At the r2SCAN meta-GGA level, W16Mo15Ga (space group Immm) shows a formation energy of 0.01 eV per atom. At the r2SCAN meta-GGA level, hexagonal Mg3Co(10-10) surface (space group P6_3cm) shows a work function of 3.70 eV. According to r2SCAN+rVV10, a neutral As vacancy in orthorhombic RhAsSe (space group Pna2_1) has a change of the net moment by a vacancy of 1 μB. At the HSE06 hybrid DFT level, monoclinic Cu2Ti6O13 (space group C2/m) shows a calculated band gap of 2.42 eV. At the r2SCAN meta-GGA level, trigonal CsRb2Bi2ScO6 (space group P-3m1) shows a net magnetic moment of 0.00 μB per atom. In experiments on InCl (II), the formation enthalpy is -44.5 kcal/mol, or -0.965 eV/atom (298 K). At the r2SCAN+rVV10 level, cubic InCl (space group Pm-3m) shows a formation energy of -0.95 eV per atom. At the r2SCAN meta-GGA level, hexagonal Hf2TaC2Sb (space group P6_3/mmc) shows a calculated band gap of 0.00 eV. According to r2SCAN+rVV10, rhombohedral LaGaF (space group R-3m) has a shear modulus of 51 GPa and a Young's modulus of 127 GPa.